At the GGA-PBEsol level, barium substituting for potassium in KNaRu2O6 [C2/c, No. 15] (1 in 4) (remark: not the ground state; doubtful: two programs disagree under PBEsol) shows a net spin moment of the cell of 5 μB.

According to GGA-PBEsol, a neutral magnesium monovacancy in Ca3MgO4 [Pmmm, No. 47] (32-atom cell) (remark: doubtful: the moment doesn't fit the electron count, so bands are partly filled on this k-mesh) has a net spin moment of the cell of 1.779 μB and a largest spin moment on one atom of 0.226 μB.

At the DD-RSH-CAM level, indium substituting for titanium in Mg2ZrTiO6 [P4mm, No. 99] (1 in 4) shows a net spin moment of the cell of 1 μB and a largest spin moment on one atom of 0.930 μB.

According to r2SCAN+rVV10, iron substituting for manganese in quadruple perovskite CaCu3Mn4O12 [Im-3, No. 204] (12.5% Fe) has a net spin moment of the cell of 31 μB and a largest spin moment on one atom of 3.778 μB.